r2SCAN-D4//ωB97X-D3(BJ) run on the gas-phase ion-pair formation e⁻ + AlMe2(OSiH3) → AlMe(OSiH3)⁺ + CH3⁻ + e⁻ (remark: not checked against measurements) finished: Eth (thermochemical, 0 K) = 10.08 eV
PBE0-D3(BJ)//ωB97X-D3(BJ) run on the gas-phase dissociative electron attachment e⁻ + SnH2(CF3) → SnH2 + CF3⁻ (remark: not checked against measurements) finished: Eth (thermochemical, 0 K) = 0.12 eV
PBE0-D3(BJ)//ωB97X-D3(BJ) run on gas-phase electron-impact dissociative ionization e + SiCl3(NH2) → SiCl2(NH2)⁺ + Cl + 2e (remark: not checked against measurements) finished: Eth (thermochemical, 0 K) = 11.72 eV
PBE0-D3(BJ)//ωB97X-D3(BJ) run on the gas-phase dissociative ionization e⁻ + Zr(SH)3 → Zr(SH)2⁺ + SH + 2 e⁻ (remark: not checked against measurements) finished: Eth (thermochemical, 0 K) = 10.74 eV